At the MACE-MPA-0 (machine-learned potential) level, BaSrMg2Bi4 (space group I4mm) shows a lowest ω_opt(Γ) (< 0 if imaginary) of -38.85 cm^-1. According to MACE-MPA-0 (machine-learned potential), tetragonal Ti2Nb2CN3 (space group P4/mmm, tetragonal) has a lowest ω_opt(Γ) (< 0 if imaginary) of 101.7 cm^-1. At the PBEsol level, tetragonal Ti4Fe5Al (space group P4/mmm, tetragonal) shows a lowest ω_opt(Γ) (< 0 if imaginary) of 78.30 cm^-1. According to PBEsol, hexagonal Sc3Ru3BP2 (space group P-62m, hexagonal) has a lowest ω_opt(Γ) (< 0 if imaginary) of 167.1 cm^-1. At the SevenNet-l3i5+D3(BJ) (machine-learned potential) level, HfZrSnS6 (space group R3) shows a lowest ω_opt(Γ) (< 0 if imaginary) of 58.18 cm^-1. According to PBEsol, tetragonal Au5Cu4Ge (space group P4/mmm, tetragonal) has a lowest ω_opt(Γ) (< 0 if imaginary) of 34.81 cm^-1. According to PET-MAD-S 1.6 (machine-learned potential), In6Al7 (space group R-3m) has a lowest ω_opt(Γ) (< 0 if imaginary) of 24.55 cm^-1. At the PET-OMat-S (machine-learned potential) level, tetragonal Ta5Cu4Ge4 (space group I4/m, tetragonal) shows a lowest ω_opt(Γ) (< 0 if imaginary) of 79.93 cm^-1. According to PET-OMat-S (machine-learned potential), Pd2Au3CuSn6 (space group C2/m) has a lowest ω_opt(Γ) (< 0 if imaginary) of 30.33 cm^-1. At the PET-OMAD-S (machine-learned potential) level, orthorhombic Sn2SbSe4 (space group Fdd2, orthorhombic) shows a lowest ω_opt(Γ) (< 0 if imaginary) of 34.53 cm^-1. According to SevenNet-l3i5 (machine-learned potential), rhombohedral RuCo6 (space group R-3, rhombohedral) has a lowest ω_opt(Γ) (< 0 if imaginary) of 132.4 cm^-1. At the PET-OMat-S (machine-learned potential) level, tetragonal ZrMnPt2 (space group I4/mmm, tetragonal) shows a lowest ω_opt(Γ) (< 0 if imaginary) of 99.24 cm^-1. According to PBEsol, tetragonal NaFeP (space group P4/nmm, tetragonal) has a lowest ω_opt(Γ) (< 0 if imaginary) of 164.3 cm^-1. At the PBEsol level, MnGa3 (space group P42/mnm) shows a lowest ω_opt(Γ) (< 0 if imaginary) of 60.24 cm^-1. At the PET-OMat-S (machine-learned potential) level, tetragonal Hf2TiGa2 (space group P4/mbm, tetragonal) shows a lowest ω_opt(Γ) (< 0 if imaginary) of 70.06 cm^-1. At the EAM (force field) level, tetragonal PdAu4Ag4 (space group I4/mmm, tetragonal) shows a lowest ω_opt(Γ) (< 0 if imaginary) of 66.60 cm^-1.